Calculated properties

crystal & space group & case & method & remark & γ_surf [J/m^2] \\
\hline
MnP-type NiSi(100) & Pnma, orthorhombic & film thickness 10.2 Å & r2SCAN+rVV10 & doubtful: it includes the strain energy of another functional's geometry & 2.60 \\